Computed values

RhTeS (P21/c) | r2SCAN meta-GGA | mean Bader charge (Rh): 0.16 e | mean Bader charge (Te): 0.29 e | mean Bader charge (S): -0.46 e
Cu$_{2}$Pt$_{5}$Rh$_{2}$ (C2/m, monoclinic) | r2SCAN meta-GGA | mean Bader charge (Rh): 0.14 e | mean Bader charge (Pt): -0.21 e | mean Bader charge (Cu): 0.39 e
Zn$_{6}$HfY$_{5}$ (Immm, orthorhombic) | r2SCAN meta-GGA | mean Bader charge (Y): 1.46 e | mean Bader charge (Hf): 1.08 e | mean Bader charge (Zn): -1.40 e
W$_{3}$NbS$_{8}$ (Pmm2, orthorhombic) | r2SCAN+rVV10 | mean Bader charge (Nb): 1.70 e | mean Bader charge (W): 1.46 e | mean Bader charge (S): -0.76 e